Computed values

Task: estimate the DFT-HSE06 result for Hf₄Cu₄Sn₂Si₂As₃P (Fmm2) (remark: doubtful: it includes the strain energy of another functional's geometry).
Answer: energy of mixing from Hf2Cu2SnSiAs2 and Hf2Cu2SnSiP2 in the P-4m2 structure 2.940 meV/atom

Task: estimate the r²SCAN+SOC result for Hf₂Cu₂SnSiAsP (I2₁2₁2₁) (remark: doubtful: it includes the strain energy of another functional's geometry).
Answer: energy of mixing from Hf2Cu2SnSiAs2 and Hf2Cu2SnSiP2 in the P-4m2 structure 4.690 meV/atom